HSE predicts that Sr10PbBi4HfO24 [P-1] has a calculated band gap in the presence of spin-orbit coupling of 2.36 eV.
HSE predicts that triclinic Ba11SrLu23AgO48 [P1, No. 1] has a calculated band gap in the presence of spin-orbit coupling of 1.52 eV.
r2SCANh predicts that monoclinic Y12AuTa3O28 [P2, No. 3] has a calculated band gap in the presence of spin-orbit coupling of 2.65 eV, a density of 6.46 g cm⁻³ and an energy above the convex hull of competing phases of 19 meV/atom.
HSEsol gives Mg8Zn3GaSe12 [Cm] a calculated band gap in the presence of spin-orbit coupling of 1.01 eV, a density of 3.91 g cm⁻³ and an energy above the convex hull of competing phases of 76 meV/atom.